We ran HSE06 on Si-for-Ga substitution at the Au/β-Ga$_{2}$O$_{3}$ interface, Au(001) on β-Ga$_{2}$O$_{3}$(100) (2.83×10¹⁴ per cm²) (remark: the Fermi level reaches a band edge; a lone dopant may differ; an idealized interface; the same calculation in r2SCAN failed its lab check on Si and Ge) and found that its shift of the electron barrier (doped less clean) is -0.50 eV. When substitutional Ni on the Ti site at the C54-TiSi$_{2}$(010)/Si(001) interface (0.67×10¹⁴ per cm²) is calculated with r2SCAN (remark: another sort of site lies lower; an idealized interface; this method failed its lab check), the shift of the electron barrier (doped less clean) is 0.04 eV. We ran r2SCAN on TiN(001) film on In$_{0.5}$Ga$_{0.5}$As(001) substrate, W on the Ti site at the interface (0.72×10¹⁴ per cm²) (remark: the Fermi level reaches a band edge; an idealized interface; this method failed its lab check on Si and Ge) and found that its shift of the electron barrier (doped less clean) is -0.05 eV. When interstitial H at the NiGe(101)/Ge(111) interface (1.79×10¹⁴ per cm²) is calculated with HSE06 (remark: a coarse k-mesh; an idealized interface; the same calculation in r2SCAN failed its lab check), the shift of the electron barrier (doped less clean) is 0.16 eV. We ran r2SCAN on CoSi$_{2}$(001)//Si$_{0.5}$Ge$_{0.5}$(001) interface, Se on Ge/Si site (0.81×10¹⁴ per cm²) (remark: an idealized interface; this method failed its lab check) and found that its shift of the electron barrier (doped less clean) is -0.18 eV. We ran r2SCAN on gallium impurity on the Si site at the C49 TiSi$_{2}$(010)/Si(001) interface (1.69×10¹⁴ per cm²) (remark: a nearly equal site gives another shift; an idealized interface; this method failed its lab check) and found that its shift of the electron barrier (doped less clean) is 0.17 eV. When O as an interstitial at the interface of NiGe(010) on Ge(001) (1.55×10¹⁴ per cm²) is calculated with r2SCAN (remark: another sort of site lies lower; the Fermi level reaches a band edge; an idealized interface; this method failed its lab check), the shift of the electron barrier (doped less clean) is -0.04 eV. When C54-TiSi$_{2}$(311)/Si(111) interface with As substituted for Si (0.43×10¹⁴ per cm²) is calculated with r2SCAN (remark: an idealized interface; this method failed its lab check), the shift of the electron barrier (doped less clean) is 0.00 eV. When substitutional Al on the Si site at the ZrSi$_{2}$(010)/Si(001) interface (1.69×10¹⁴ per cm²) is calculated with HSE06 (remark: an idealized interface; the same calculation in r2SCAN failed its lab check), the shift of the electron barrier (doped less clean) is 0.04 eV. We ran r2SCAN on interfacial Be occupying the Ga site at the Pt(001)/GaAs(001) contact (1.56×10¹⁴ per cm²) (remark: a nearly equal site gives another shift; a lone dopant may differ; an idealized interface; this method failed its lab check on Si and Ge) and found that its shift of the electron barrier (doped less clean) is -0.04 eV. When Ge in place of Si at the interface of C54-TiSi2(010) on Si(001) (0.67×10¹⁴ per cm²) is calculated with r2SCAN (remark: an idealized interface; this method failed its lab check), the shift of the electron barrier (doped less clean) is 0.00 eV. We ran r2SCAN on interstitial oxygen segregated at the CoSi$_{2}$(110)/Si(110) interface (1.59×10¹⁴ per cm²) (remark: an idealized interface; this method failed its lab check) and found that its shift of the electron barrier (doped less clean) is -0.01 eV.